First-principles data

wurtzite CoO(0001) with 5.7 bridging OH per nm² (a model of cobalt's native oxide) versus methylated amorphous SiO2 (a model of SiOCH), with 2.8 Si-CH3 and 1.4 OH per nm², initial uptake of bis(ethylcyclopentadienyl)ruthenium after the inhibitor acetylacetone (enol) (100 Pa; a full layer wherever it stays), precursor at 10 Pa; transition-state theory on optB88-vdW//r2SCAN+rVV10 (no better than guessing on published processes) (remark: r2SCAN+rVV10 missed its lab check on sticking probabilities; first steps on ideal surfaces, not a film's selectivity; one patch of a glass that a learned potential made; the limits are for a further step that takes 1 s or no time; the slab may have a lower form; this approach missed its lab check on selectivity; this method nearly closes the oxide's gap; uptake on SiOCH may be too high; uptake on oxidised Co is rough); lower bound on log₁₀(r_Co,ox/r_SiOCH) for oxidized Co at 150 °C: -15.6; upper estimate of the log10 relative uptake rate, surface-oxidized Co versus SiOCH, at 150 °C: -11.9